DFT results

Compound & System & Method & Remark & Result \\
\hline
loss of one H atom from adsorbed CH2CHCHC to the Al/Ru-terminated RuAl(110) surface, leaving CHCHCHC* and H* & - & r2SCAN+rVV10//rev-vdW-DF2 & the same calculation in rev-vdW-DF2 missed its lab check; the slab's lower magnetic state isn't used & reaction barrier measured from the adsorbed reactant 0.28 eV \\
loss of one H atom from adsorbed CH2CHCCH to the Rh(100) surface, leaving CHCHCCH* and H* & - & RPBE//rev-vdW-DF2 & - & reaction barrier measured from the adsorbed reactant 0.44 eV; energy of the activated complex relative to the reactant in the gas phase -2.30 eV \\
CH3CH2I* dissociation to CH3CHI* + H* on I/Mo(110) with 5.3 I atoms/nm² & surface cell area 1.12 nm² & optB88-vdW//rev-vdW-DF2 & the same calculation in rev-vdW-DF2 missed its lab check on clean surfaces' barriers; the barrier may be too high, as the path starts above the reactants' lowest state; the layer rearranges into a higher form than its reference, and a lower one may exist & reaction barrier measured from the adsorbed reactant 1.30 eV; energy of the activated complex relative to the reactant in the gas phase 0.52 eV \\
reaction Ir(MeCp)(cod)* → Ir(cyclo[CCH2CH2CHCHCH2CH2CH])(MeCp)* + H* on Ir(211) precovered with 1.1 (MeCp) per nm² & 1.82 nm² cell, cod: 1,5-cyclooctadiene & rev-vdW-DF2 & this method missed its lab check on clean surfaces' barriers; an adsorbate's ring lies on the surface, and has nearly left its metal & reaction barrier measured from the adsorbed reactant 0.16 eV \\
Si2H6* dissociation to SiH3SiH2* + H* on O/Ru(10-15) with 8.9 O atoms/nm² & surface cell area 1.35 nm² & optB88-vdW//rev-vdW-DF2 & the same calculation in rev-vdW-DF2 missed its lab check on clean surfaces' barriers; it may split as it lands; the search may have missed a lower arrangement of the layer; the barrier may be too low, as DFT didn't follow the whole path & reaction barrier measured from the adsorbed reactant 0.05 eV \\
Cl elimination from adsorbed SiCl4 to adsorbed SiCl3 on Si-terminated NiSi2(111) already carrying 5.2 Cl/nm² & surface cell area 1.15 nm² & RPBE//rev-vdW-DF2 & the reactant is unbound in this method, so this means little & reaction barrier measured from the adsorbed reactant 1.76 eV \\
the reaction SiCl3CH2CHCH2* → SiCl2CH2CHCH2* + Cl* on Co/Si-terminated CoSi2(110) & - & r2SCAN+rVV10//rev-vdW-DF2 & the same calculation in rev-vdW-DF2 missed its lab check & reaction barrier measured from the adsorbed reactant 0.63 eV; energy of the activated complex relative to the reactant in the gas phase -0.99 eV \\
reaction HfH(NH2)CpCl2* → HfH(NH2)CpCl* + Cl* on Hf/N-terminated HfN(100) & - & RPBE//rev-vdW-DF2 & - & reaction barrier measured from the adsorbed reactant 0.31 eV \\
elementary step AlH(CH3)I* → AlH(CH3)* + I* on the Al/Cu-terminated θ-CuAl2(101) surface & - & rev-vdW-DF2 & this method missed its lab check; the saddle has no imaginary mode on a rigid slab & reaction barrier measured from the adsorbed reactant 0.04 eV; energy of the activated complex relative to the reactant in the gas phase -1.61 eV \\
H transfer to the surface (SiH3Cl* → SiH2Cl* + H*) on the Si-terminated (112) slab of tetragonal WSi2 with a preadsorbed Br layer of 6.4 atoms nm⁻² & surface cell area 1.24 nm² & r2SCAN+rVV10//rev-vdW-DF2 & the same calculation in rev-vdW-DF2 missed its lab check on clean surfaces' barriers; the surface itself rearranges; the layer has a lower arrangement that the search missed; the layer rearranges into a higher form than its reference, and a lower one may exist & reaction barrier measured from the adsorbed reactant 1.22 eV \\
O transfer to the surface (MoOCl4* → MoCl4* + O*) on the Si-terminated (112) slab of tetragonal MoSi2 with a preadsorbed I layer of 5.6 atoms nm⁻² & surface cell area 1.24 nm² & RPBE//rev-vdW-DF2 & the surface itself rearranges; the layer rearranges into a higher form than its reference, and a lower one may exist; the barrier may be too high, as the path starts above the reactants' lowest state; the search may have missed a lower arrangement of the layer; the reactant is unbound in this method, so this means little & reaction barrier measured from the adsorbed reactant 2.32 eV \\
reaction Ni(Me-amd)2* → Ni(Me-amd)* + Me-amd* on Al/Ni-terminated NiAl(110) precovered with 11.0 H per nm² & 1.64 nm² cell, Me-amd: N,N'-dimethylacetamidinate & optB88-vdW//rev-vdW-DF2 & the same calculation in rev-vdW-DF2 missed its lab check on clean surfaces' barriers; the barrier may be far too high, as the path may not begin at the reactant's lowest pose & reaction barrier measured from the adsorbed reactant 1.32 eV; energy of the activated complex relative to the reactant in the gas phase -2.26 eV \\